Compound & System & Theory & Remark & Result \\
\hline
single gas-phase pair of neutral C and Al atoms & lowest state found, impact parameter b = 0, vs. Ecm & scalar-relativistic Hartree-Fock & not checked against measurements & distance of closest approach (at 1000 eV) 0.2811 Å; distance of closest approach (at 3000 eV) 0.1539 Å \\
single gas-phase pair of neutral H and As atoms & lowest state found, impact parameter b = 0, vs. Ecm & scalar-relativistic ωB97M-V & not checked against measurements & distance of closest approach (at 1 eV) 1.070 Å; distance of closest approach (at 3 eV) 1.003 Å; distance of closest approach (at 10 eV) 0.864 Å; distance of closest approach (at 30 eV) 0.680 Å; distance of closest approach (at 100 eV) 0.4542 Å; distance of closest approach (at 300 eV) 0.2918 Å \\
single gas-phase pair of neutral Mg and Br atoms & lowest state found, impact parameter b = 0, vs. Ecm & scalar-relativistic PBE0 & not checked against measurements & distance of closest approach (at 3000 eV) 0.312 Å \\
single gas-phase pair of neutral S and As atoms & lowest state found, impact parameter b = 0, vs. Ecm & scalar-relativistic CCSD(T) & not checked against measurements & distance of closest approach (at 1 eV) 1.606 Å; distance of closest approach (at 3 eV) 1.549 Å; distance of closest approach (at 10 eV) 1.423 Å; distance of closest approach (at 30 eV) 1.238 Å; distance of closest approach (at 100 eV) 0.970 Å; distance of closest approach (at 300 eV) 0.722 Å \\
single gas-phase pair of neutral Fe and Te atoms & lowest state found, impact parameter b = 0, vs. Ecm & scalar-relativistic PBE0 & not checked against measurements & distance of closest approach (at 1000 eV) 0.618 Å; distance of closest approach (at 3000 eV) 0.444 Å \\
single gas-phase pair of neutral Fe and Ru atoms & lowest state found, impact parameter b = 0, vs. Ecm & scalar-relativistic CCSD(T) & not checked against measurements & distance of closest approach (at 10 eV) 1.398 Å; distance of closest approach (at 30 eV) 1.222 Å; distance of closest approach (at 300 eV) 0.799 Å; distance of closest approach (at 1000 eV) 0.600 Å; distance of closest approach (at 3000 eV) 0.4214 Å \\
an isolated pair of neutral S and Os atoms & lowest electronic state found, head-on collision, by centre-of-mass energy & scalar-relativistic Hartree-Fock & not checked against measurements; lacks spin-orbit coupling, which matters here & distance of closest approach (at 1 eV) 1.768 Å; distance of closest approach (at 3 eV) 1.685 Å; distance of closest approach (at 10 eV) 1.524 Å; distance of closest approach (at 30 eV) 1.311 Å; distance of closest approach (at 100 eV) 1.055 Å \\
single gas-phase pair of neutral N and Tc atoms & lowest state found, impact parameter b = 0, vs. Ecm & scalar-relativistic LDA & not checked against measurements & distance of closest approach (at 1 eV) 1.214 Å; distance of closest approach (at 3 eV) 1.184 Å; distance of closest approach (at 10 eV) 1.108 Å; distance of closest approach (at 30 eV) 0.983 Å; distance of closest approach (at 100 eV) 0.804 Å; distance of closest approach (at 300 eV) 0.624 Å \\